- rock-salt MnO (Fm-3m): r2SCAN+U density 5.38 g/cm³, energy above competing phases -60 meV/atom [experiment: density = 5.46 g/cm³ (298 K)]
- AlB8 (P21/c, monoclinic): r²SCAN energy of formation -0.02 eV per atom